Simulation summary

Q: What does r2SCAN meta-GGA give for Sc2MgPd4In (space group P4/mmm)?
A: The volume is 17 Å³/atom.

Q: What does r2SCAN + SOC give for LaWN3 (space group R3m)?
A: The valence spin splitting is 0.00 meV and the conduction spin splitting is 230 meV.